Q: What does LAK on r2SCAN geometries give for an O atom (neighbours Ga at 1.79 Å (which has 3 O), Ga at 1.84 Å (5 O), Ga at 2.22 Å (5 O); 4.27 Å from the defect) at an O vacancy holding one H (charge 0; as H on metal; the missing O was bonded to 4 Ga; nearest metals Ga at 1.9 Å, Ga at 2.1 Å, Ga at 2.5 Å, Ga at 2.5 Å and Ga at 2.6 Å) in amorphous indium gallium oxide with an atomic In:Ga ratio of 1:5 (remark: a learned potential made the glass; it may ionize in a larger cell; this form is never the stable one in HSE06)?
A: The N_s↑ − N_s↓ in the atom's PAW sphere is 0.009 electrons and the p-projected spin density integrated over the atomic PAW sphere is 0.051 electrons.

Task: estimate the PBE0-D3(BJ)/SMD//B3LYP-D4 with no outer waters result for the aqueous conversion of [La(SO4)2(H2O)7]⁻ (capped square antiprismatic, singlet, ligand bound by 2 sulfuryl O) to [La(SO4)2(H2O)5]⁻ (capped trigonal prismatic, singlet, ligand bound by 2 sulfuryl O) (balanced by liquid water; ligand, in any protonation state: sulfate) (remark: not checked against measurements).
Answer: ΔG⦵ at 25 °C -12.9 kJ mol⁻¹

Task: estimate the LAK on r2SCAN geometries result for InAlP2:C (space group P-4m2) with C substituting 3.12% of P, [C_P] = 6.8×10²⁰ cm⁻³ (ordered alloy, neutral dopants in a periodic supercell, undoped r2SCAN lattice parameters, without SOC) (remark: not checked against measurements).
Answer: energy of the electron valley a fraction 0.21 from Γ toward Z, referenced to the CBM, undoped host 0.137 eV, variation with doping of E_c − E_CBM for the valley at 0.21 of the way from Γ to Z -0.021 eV, energy of the conduction valley at R relative to the band edge in the undoped host 0.323 eV and Δ energy of the R conduction valley above the CBM, doped vs. undoped -0.051 eV

Q: What does rev-vdW-DF2 give for the loss of one I atom from adsorbed CH3CH2I to the Ir(111) surface, leaving C2H5* and I*, at a CO precoverage of 7.8 per nm² (lateral cell area: 1.03 nm²) (remark: this method missed its lab check on clean surfaces' barriers; the barrier may be too high, as the path starts above the reactants' lowest state; the layer rearranges into a higher form than its reference, and a lower one may exist; further bonds break past the saddle)?
A: The coverage-induced shift of the transition-state energy from its clean-surface value, both relative to the gas phase is 0.97 eV.